With r2SCAN+rVV10, we obtain for one CO molecule in organosilicate glass (SiCOH) with CH2 as a quarter of its bridges (modelled as Si32C16O48H32) (at one cell's lowest site, centred 3.36 Å from the nearest atom of the undisturbed glass, closest contact C to H 2.92 Å, at rest) (remark: the glass is a bond-switching model) a Bader charge of the molecule of 0.00 e, a bond length in the molecule of 1.136 Å, a largest displacement of an atom of the glass of 0.04 Å and a strain energy of the glass of 0.00 eV.